Simulation summary

## baddeleyite (zirconia), N(O)-Y(Zr) associate, charge +1, spin 1/2, on the O site with 3 Zr at a mean 2.09 Å, about C1 symmetry, nucleus: Zr with 6 O at 2.07 to 2.28 Å and 1 N at 2.28 Å, 2.28 Å from the atom with the most spin
PBEsol on HSE06 geometries results
remark: the isotropic part lacks core polarization
Zr-91 spin-dipolar hyperfine constant A_dip (A∥ = A_iso + 2A_dip): 0.50 MHz

## HZO (HfZrO4) (Pc, #7), Al(Hf)-Ga(Hf) associate, polar orthorhombic phase, Hf and Zr in alternate (001) planes, charge -1, spin 1/2, about C1 symmetry, nucleus: Zr with 7 O at 2.05 to 2.34 Å, 3.5 Å from the atom with the most spin
r2SCAN on HSE06 geometries results
remark: this charge is never the stable one; the isotropic part lacks core polarization; in a test radical the isotropic part was over 25% off the all-electron value
Zr-91 spin-dipolar hyperfine constant A_dip (A∥ = A_iso + 2A_dip): -0.40 MHz